We ran DFT-LDA on Ag3Co3Se5S (Cm) (remark: doubtful: it includes the strain energy of another functional's geometry) and found that its alloy formation enthalpy from the R-3m parent compounds AgCoS2 and AgCoSe2 is 5.350 meV per atom.
When MgCdSe2 (R3m) is calculated with r²SCAN, the frequency of the lowest Γ-point optical mode (negative values denote imaginary frequencies) is 45.10 cm^-1, the average lattice thermal conductivity at room temperature is 8.064 W m-1 K-1, the κL (⊥ c, 300 K) is 8.691 W m-1 K-1 and the orientation-averaged phonon thermal conductivity at room temperature for isotopically pure material is 8.369 W m-1 K-1.
We ran MACE-MPA-0 (machine-learned potential) on BaInAlGe2 (P3m1) and found that its enthalpy of formation is -0.3 eV per atom.
When Pt3Au2Cu (P-3m1) is calculated with HSE, the frequency of the lowest Γ-point optical mode (negative values denote imaginary frequencies) is 30.45 cm^-1.